Computed values

compound  space group  case  method  remark  result
Ir3Hf  Pm-3m  -  TASK  not checked against measurements  resistivity–mean free path product, constant-λ approximation 8.42 ×10⁻¹⁶ Ω m²
antiperovskite InY3C  -  crystal structure from r2SCAN  DFT-HSE06  its Fermi surface is small, so slight doping could change this greatly  resistivity–mean free path product, constant-λ approximation 253 ×10⁻¹⁶ Ω m²
fcc Ir  -  crystal structure from r2SCAN  DFT-r2SCAN  -  resistivity–mean free path product, constant-λ approximation 3.73 ×10⁻¹⁶ Ω m²
SrPd2Sb2  P4/nmm  r2SCAN structure  r²SCAN + spin-orbit coupling  -  resistivity–mean free path product for transport along a, constant-λ approximation 15.3 ×10⁻¹⁶ Ω m²; ρ₀λ product along c (constant mean free path approximation) 46.5 ×10⁻¹⁶ Ω m²; ρλ (constant λ, from direction-averaged σ) 19.8 ×10⁻¹⁶ Ω m²
LaIrAs  I41md  r2SCAN structure  DFT-PBEsol  -  resistivity–mean free path product for transport along a, constant-λ approximation 19.7 ×10⁻¹⁶ Ω m²; ρ₀λ product along c (constant mean free path approximation) 27.0 ×10⁻¹⁶ Ω m²; ρλ (constant λ, from direction-averaged σ) 21.6 ×10⁻¹⁶ Ω m²
Sc2Ir  Fd-3m  r2SCAN structure  DFT-PBEsol  -  resistivity–mean free path product, constant-λ approximation 30.0 ×10⁻¹⁶ Ω m²
ullmannite-type PdSbS  P2_13  crystal structure from r2SCAN  LAK  -  resistivity–mean free path product, constant-λ approximation 39.6 ×10⁻¹⁶ Ω m²
La3Ni4Ga2  C2/m  r2SCAN structure, axes b < c < a  r²SCAN + spin-orbit coupling  -  ρλ (constant λ, from direction-averaged σ) 18.6 ×10⁻¹⁶ Ω m²
Na3B20  Cmmm  r²SCAN geometry, c < a < b setting  DFT-HSE06  -  resistivity–mean free path product for transport along a, constant-λ approximation 22.8 ×10⁻¹⁶ Ω m²; b-axis ρ₀λ figure of merit in the constant-mean-free-path approximation 78.7 ×10⁻¹⁶ Ω m²; ρ₀λ product along c (constant mean free path approximation) 48.7 ×10⁻¹⁶ Ω m²; ρλ (constant λ, from direction-averaged σ) 38.9 ×10⁻¹⁶ Ω m²
LaRu2Ge2  I4/mmm  r2SCAN structure  LAK  -  resistivity–mean free path product for transport along a, constant-λ approximation 25.4 ×10⁻¹⁶ Ω m²; ρ₀λ product along c (constant mean free path approximation) 10.5 ×10⁻¹⁶ Ω m²; ρλ (constant λ, from direction-averaged σ) 17.2 ×10⁻¹⁶ Ω m²
ZrCuSiAs  P4/nmm  r2SCAN structure  DFT-r2SCAN  -  resistivity–mean free path product for transport along a, constant-λ approximation 24.9 ×10⁻¹⁶ Ω m²; ρ₀λ product along c (constant mean free path approximation) 63.6 ×10⁻¹⁶ Ω m²; ρλ (constant λ, from direction-averaged σ) 31.2 ×10⁻¹⁶ Ω m²
MgCu2-type Mo2Hf  -  crystal structure from r2SCAN  r²SCAN + spin-orbit coupling  -  resistivity–mean free path product, constant-λ approximation 12.2 ×10⁻¹⁶ Ω m²
Cu4CsS3  P4/mmm  crystal structure from r2SCAN  LAK  -  resistivity–mean free path product for transport along a, constant-λ approximation 21.7 ×10⁻¹⁶ Ω m²; ρ₀λ product along c (constant mean free path approximation) 231 ×10⁻¹⁶ Ω m²; ρλ (constant λ, from direction-averaged σ) 31.1 ×10⁻¹⁶ Ω m²
ZrAl3-type Pd3In  I4/mmm  r2SCAN structure  DFT-PBEsol  -  resistivity–mean free path product for transport along a, constant-λ approximation 30.9 ×10⁻¹⁶ Ω m²; ρ₀λ product along c (constant mean free path approximation) 39.6 ×10⁻¹⁶ Ω m²; ρλ (constant λ, from direction-averaged σ) 33.4 ×10⁻¹⁶ Ω m²
Bi2Pd3S2  C2/m  r2SCAN-relaxed structure, c < b < a  DFT-PBEsol  -  ρλ (constant λ, from direction-averaged σ) 24.5 ×10⁻¹⁶ Ω m²
Rh3YSi2  P6/mmm  crystal structure from r2SCAN  r²SCAN + spin-orbit coupling  -  resistivity–mean free path product for transport along a, constant-λ approximation 38.9 ×10⁻¹⁶ Ω m²; ρ₀λ product along c (constant mean free path approximation) 7.92 ×10⁻¹⁶ Ω m²; ρλ (constant λ, from direction-averaged σ) 16.9 ×10⁻¹⁶ Ω m²